Calculated properties

Task: estimate the r²SCAN result for interstitial H diffusion in cubic Rh-Al compound RhAl [Pm-3m] (remark: not checked against measurements).
Answer: E<sub>m</sub> (3D diffusion, without ZPE) 0.35 eV and ZPE-corrected migration barrier for 3D diffusion 0.36 eV

Q: What does r2SCAN+rVV10 on rescaled r2SCAN geometries give for interstitial F diffusion in hexagonal palladium silicide Pd<sub>2</sub>Si [P-62m] (remark: not checked against measurements)?
A: The E<sub>m</sub> (3D diffusion, without ZPE) is 2.09 eV and the ZPE-corrected 3D migration barrier (ZPE from r2SCAN) is 2.09 eV.

Q: What does r²SCAN give for interstitial Cl diffusion in cubic Os-Al compound OsAl [Pm-3m] (remark: not checked against measurements; the small cell strains the saddle, raising its energy; the barrier differs much at the rougher settings that chose the path)?
A: The E<sub>m</sub> (3D diffusion, without ZPE) is 1.05 eV and the ZPE-corrected migration barrier for 3D diffusion is 1.03 eV.

Q: What does PBEsol on rescaled r2SCAN geometries give for interstitial P diffusion in cubic Ni-Al compound NiAl [Pm-3m] (remark: not checked against measurements)?
A: The E<sub>m</sub> (3D diffusion, without ZPE) is 0.21 eV and the ZPE-corrected 3D migration barrier (ZPE from r2SCAN) is 0.19 eV.

Task: estimate the r²SCAN result for interstitial N diffusion in cubic Al-Sc compound Al<sub>3</sub>Sc [Pm-3m] (remark: not checked against measurements).
Answer: E<sub>m</sub> (3D diffusion, without ZPE) 1.08 eV and ZPE-corrected migration barrier for 3D diffusion 1.06 eV

Q: What does RPBE give for interstitial N diffusion in cubic Fe [Im-3m] (FM) (remark: this method missed its lab check on diffusivities)?
A: The E<sub>m</sub> (3D diffusion, without ZPE) is 0.77 eV and the ZPE-corrected migration barrier for 3D diffusion is 0.76 eV.

Task: estimate the RPBE on rescaled r2SCAN geometries result for interstitial H diffusion in cubic vanadium carbide VC [Fm-3m] (remark: not checked against measurements; run without spin, though r2SCAN would give the crystal moments).
Answer: E<sub>m</sub> (3D diffusion, without ZPE) 0.36 eV and ZPE-corrected 3D migration barrier (ZPE from r2SCAN) 0.24 eV

Q: What does r²SCAN give for interstitial F diffusion in cubic cobalt silicide CoSi [P2<sub>1</sub>3] (remark: not checked against measurements)?
A: The E<sub>m</sub> (3D diffusion, without ZPE) is 0.65 eV and the ZPE-corrected migration barrier for 3D diffusion is 0.62 eV.

Q: What does PBEsol on rescaled r2SCAN geometries give for interstitial He diffusion in cubic Rh [Fm-3m] (remark: not checked against measurements)?
A: The E<sub>m</sub> (3D diffusion, without ZPE) is 0.21 eV and the ZPE-corrected 3D migration barrier (ZPE from r2SCAN) is 0.17 eV.

Q: What does r²SCAN give for interstitial Cl diffusion in cubic Ni-Al compound Ni<sub>3</sub>Al [Pm-3m] (remark: not checked against measurements; run without spin, though r2SCAN would give the crystal moments; the small cell strains the interstitial, raising its energy; the small cell strains the saddle, raising its energy)?
A: The E<sub>m</sub> (3D diffusion, without ZPE) is 1.17 eV and the ZPE-corrected migration barrier for 3D diffusion is 1.14 eV.

Q: What does r2SCAN+rVV10 on rescaled r2SCAN geometries give for interstitial B diffusion in orthorhombic rhodium silicide RhSi [Pnma] (remark: not checked against measurements)?
A: The E<sub>m</sub> (3D diffusion, without ZPE) is 1.55 eV and the ZPE-corrected 3D migration barrier (ZPE from r2SCAN) is 1.52 eV.

Q: What does PBEsol on rescaled r2SCAN geometries give for Cl migration by the interstitial mechanism in TiN [Fm-3m] (at rest Cl takes a site of N and pushes that atom out) (remark: not checked against measurements; the small cell strains the interstitial, raising its energy; the small cell strains the saddle, raising its energy)?
A: The E<sub>m</sub> (3D diffusion, without ZPE) is 2.85 eV and the ZPE-corrected 3D migration barrier (ZPE from r2SCAN) is 2.85 eV.

Q: What does r²SCAN give for interstitial Cl diffusion in orthorhombic nickel silicide NiSi [Pnma] (in its equilibrium configuration Cl kicks out a host Si atom and occupies its site) (remark: not checked against measurements; the small cell strains the interstitial, raising its energy; the small cell strains the saddle, raising its energy; an unconverged hop may be higher; a lower path may have been missed; reaching this path from the most stable site may cost more)?
A: The E<sub>m</sub> (3D diffusion, without ZPE) is 1.66 eV and the ZPE-corrected migration barrier for 3D diffusion is 1.67 eV.

Task: estimate the r2SCAN+rVV10 on rescaled r2SCAN geometries result for B migration by the interstitial mechanism in CuAl2 [I4/mcm] (remark: not checked against measurements).
Answer: E<sub>m</sub> (3D diffusion, without ZPE) 1.78 eV and ZPE-corrected 3D migration barrier (ZPE from r2SCAN) 1.76 eV

Q: What does PBEsol on rescaled r2SCAN geometries give for H migration by the interstitial mechanism in Hf [P63/mmc] (remark: the same calculation in r2SCAN missed its lab check on activation energies)?
A: The E<sub>m</sub> (3D diffusion, without ZPE) is 0.48 eV and the ZPE-corrected 3D migration barrier (ZPE from r2SCAN) is 0.47 eV.

Q: What does RPBE give for interstitial Cl diffusion in cubic Ni [Fm-3m] (FM) (remark: not checked against measurements)?
A: The E<sub>m</sub> (3D diffusion, without ZPE) is 0.46 eV and the ZPE-corrected migration barrier for 3D diffusion is 0.45 eV.

Q: What does r2SCAN+rVV10 on rescaled r2SCAN geometries give for interstitial Ar diffusion in cubic Cu [Fm-3m] (in its equilibrium configuration Ar kicks out a host Cu atom and occupies its site) (remark: not checked against measurements; the small cell strains the interstitial, raising its energy; the small cell strains the saddle, raising its energy; reaching this path from the most stable site may cost more)?
A: The E<sub>m</sub> (3D diffusion, without ZPE) is 0.37 eV and the ZPE-corrected 3D migration barrier (ZPE from r2SCAN) is 0.38 eV.

Task: estimate the r2SCAN+rVV10 on rescaled r2SCAN geometries result for interstitial F diffusion in orthorhombic titanium silicide TiSi [Pnma] (remark: not checked against measurements).
Answer: E<sub>m</sub> (3D diffusion, without ZPE) 1.58 eV and ZPE-corrected 3D migration barrier (ZPE from r2SCAN) 1.57 eV

Task: estimate the RPBE on rescaled r2SCAN geometries result for Cl migration by the interstitial mechanism in ZrN [Fm-3m] (at rest Cl takes a site of N and pushes that atom out) (remark: not checked against measurements; the small cell strains the interstitial, raising its energy; the small cell strains the saddle, raising its energy).
Answer: E<sub>m</sub> (3D diffusion, without ZPE) 1.96 eV and ZPE-corrected 3D migration barrier (ZPE from r2SCAN) 1.95 eV

Q: What does r2SCAN+rVV10 on rescaled r2SCAN geometries give for H migration by the interstitial mechanism in Ti2AlN [P63/mmc] (remark: not checked against measurements)?
A: The E<sub>m</sub> (3D diffusion, without ZPE) is 3.01 eV and the ZPE-corrected 3D migration barrier (ZPE from r2SCAN) is 3.09 eV.

Q: What does RPBE on rescaled r2SCAN geometries give for Cl migration by the interstitial mechanism in TaC [Fm-3m] (at rest Cl takes a site of C and pushes that atom out) (remark: not checked against measurements; the small cell strains the interstitial, raising its energy; the small cell strains the saddle, raising its energy; a lower path may have been missed)?
A: The E<sub>m</sub> (3D diffusion, without ZPE) is 3.30 eV and the ZPE-corrected 3D migration barrier (ZPE from r2SCAN) is 3.30 eV.

Task: estimate the RPBE on rescaled r2SCAN geometries result for interstitial H diffusion in cubic Al [Fm-3m] (remark: the same calculation in r2SCAN missed its lab check on activation energies).
Answer: E<sub>m</sub> (3D diffusion, without ZPE) 0.19 eV and ZPE-corrected 3D migration barrier (ZPE from r2SCAN) 0.15 eV

Q: What does RPBE on rescaled r2SCAN geometries give for interstitial H diffusion in trigonal Ni-Al compound Ni<sub>2</sub>Al<sub>3</sub> [P-3m1] (remark: not checked against measurements)?
A: The E<sub>m</sub> (3D diffusion, without ZPE) is 0.59 eV and the ZPE-corrected 3D migration barrier (ZPE from r2SCAN) is 0.58 eV.

Task: estimate the PBEsol on rescaled r2SCAN geometries result for B migration by the interstitial mechanism in RuSi [Pm-3m] (remark: not checked against measurements).
Answer: E<sub>m</sub> (3D diffusion, without ZPE) 1.62 eV and ZPE-corrected 3D migration barrier (ZPE from r2SCAN) 1.58 eV